Q: What does HSE06, of the electrons alone, at long wavelengths give for triclinic ZnMoO4?
A: The optical anisotropy Δn is 0.054 and the optical refractive index is 1.802.

Task: estimate the r2SCAN+rVV10, harmonic result for Sc2SbTe (space group No. 194).
Answer: lowest cell-doubling phonon frequency (r2SCAN, negative if imaginary) 40 cm⁻¹, ω_max(Γ) (r2SCAN, no LO-TO splitting) 233 cm⁻¹, lowest zone-center optical phonon frequency from r2SCAN (imaginary modes shown as negative) 75 cm⁻¹, average phonon frequency ⟨ω⟩ calculated with r2SCAN 151 cm⁻¹, zero-point energy (ZPE) calculated with r2SCAN 28.1 meV atom⁻¹ and first phonon band gap edge ratio from r2SCAN (upper/lower, 1 when there is no gap) 1.21

Task: estimate the r2SCAN, for the best-conducting or the mean polarisation result for Y3Ge2 (space group No. 127) (remark: above a zero of ε1 at 0.57 eV that is too damped to count).
Answer: lowest plasmon energy ħω_p (highest-conductivity or averaged polarization) 14.84 eV

Task: estimate the r2SCAN meta-GGA result for CsLiCrO4(110) (space group No. 216) (no spin).
Answer: surface energy σ 0.36 J m⁻²

Q: What does r2SCAN meta-GGA give for Ag2HgGeTe2S2 (space group No. 5)?
A: The formation enthalpy is -0.20 eV/atom.

Task: estimate the r2SCAN meta-GGA result for Ba3Hg4Pb7 (space group No. 12).
Answer: formation enthalpy -0.44 eV/atom

Task: estimate the r2SCAN, from the Fermi surface result for Zr2S (space group Pnnm).
Answer: ⟨ωp⟩ 1.96 eV

Task: estimate the AMSET without the carriers' screening of phonons (r2SCAN's bands fitted to HSE06's, with spin-orbit coupling) result for ZnBe3Te4 (space group No. 121) (temperature: 600, bands: hse06, carriers: electrons, doping: 19).
Answer: Seebeck coefficient calculated with AMSET at 600 K and an electron concentration of 10¹⁹ cm⁻³ -412 uV/K, n-type PF_max at 600 K calculated with AMSET 35.0 μW/(cm K²), n-type PF_max at 600 K (AMSET, best axis) 39.0 μW/(cm K²), ratio of the maximum n-type power factor along the best axis to the worst-axis power factor at the same carrier concentration (AMSET, 600 K) 1.4 and maximum figure of merit zT under electron doping at 600 K using an assumed lattice thermal conductivity 0.98

Q: What does r2SCAN meta-GGA give for LaCo5Ge3 (space group No. 63)?
A: The formation enthalpy is -0.28 eV/atom.

Q: What does r2SCAN meta-GGA give for PbBi2Nb2O9 (space group Cmc21)?
A: The high-frequency dielectric constant ε∞ (r2SCAN) is 5.83.

Q: What does r2SCAN meta-GGA give for Y5ZrN6 (space group No. 12)?
A: The B0 is 184 GPa.

Q: What does optB86b-vdW give for TiTaSe (space group No. 129)?
A: The ρ is 9.31 g/cm³, the decomposition energy ΔEd (compound minus competing phases) is 32 meV atom⁻¹ and the N(EF) is 0.58 per eV per atom.

Q: What does r2SCAN meta-GGA give for ZrVO4 (space group No. 15)?
A: The net magnetic moment μ is 0.00 μB per atom.

Q: What does Boltzmann equation in r2SCAN+U give for Ni2FeSbO6 (space group No. 146) (temperature: 300)?
A: The mean relative phonon linewidth at room temperature (BTE, r2SCAN+U) is 1.40 % and the coherence fraction κC/κL at room temperature (r2SCAN+U, BTE) is 2.00 %.

Task: estimate the r2SCAN, on the structure from r2SCANh, of the electrons alone, at long wavelengths result for LiNbO2 (space group No. 194).
Answer: index of refraction computed with r²SCAN 2.867 and r2SCAN birefringence 1.337

Task: estimate the HSE06 hybrid DFT result for Ga4GeSb2Se (space group No. 121).
Answer: calculated band gap Eg 0.72 eV

Task: estimate the r2SCAN meta-GGA result for Sr2CaReO6 (space group P21/c).
Answer: mean atomic volume 13.8 Å3/atom

Q: What does r2SCAN+U give for Ca4MnTiO8 (space group No. 2)?
A: The largest atomic magnetic moment is 2.52 μ_B, the magnetization is 0.00 T and the energy change from FM to the most stable non-FM ordering is -6 meV per magnetic atom.

Task: estimate the r2SCAN meta-GGA result for Ag2GeTeS2(121) (space group No. 44).
Answer: surface energy σ 0.32 J m⁻²

Q: What does r2SCAN, of the electrons alone, at long wavelengths give for HgGa2Se2 (space group No. 166)?
A: The optical anisotropy Δn is 0.176 and the optical refractive index is 2.689.

Q: What does r2SCAN, quasi-harmonic to first order give for Zr6Fe16Si7 (space group I4/mmm)?
A: The mean linear thermal expansion coefficient at room temperature from r2SCAN is 10.4 ppm/°C, the mean linear CTE (300–1000 K, r2SCAN) is 11.1 ppm/°C, the mode-averaged Grüneisen parameter at room temperature calculated with the r²SCAN functional is 1.56 and the constant-volume thermal pressure coefficient at room temperature from the r2SCAN functional is 4.39 MPa/K.

Q: What does r2SCAN+D4 give for rhombohedral Bi (space group R-3m)?
A: The shear modulus of elasticity is 15 GPa and the Young modulus is 39 GPa.
Measurements on it find a shear modulus of 12.7 GPa (293 K) and a Young's modulus of 31.7 GPa (in tension).

Q: What does harmonic phonons in HSE06 (with PBEsol+U's Born charges) give for ZnV3O7 (space group No. 62)?
A: The first moment of the normalized HSE06 phonon DOS is 408 cm⁻¹, the E_ZPE from HSE06 phonons is 75.9 meV atom⁻¹, the wavenumber of the softest cell-doubling phonon with the HSE06 hybrid functional (negative when imaginary) is 30 cm⁻¹, the maximum phonon frequency (HSE06) is 1094 cm⁻¹, the rms vibrational amplitude of oxygen along a single axis at 0 K with the HSE06 hybrid functional is 0.0585 Å and the average O force constant calculated with the HSE06 hybrid functional is 260 N/m.

Q: What does r2SCAN meta-GGA give for ReGe2 (space group No. 12)?
A: The ρ is 11.40 g/cm³, the atomisation energy per atom is 5.07 eV/atom and the N(EF) is 0.38 per eV per atom.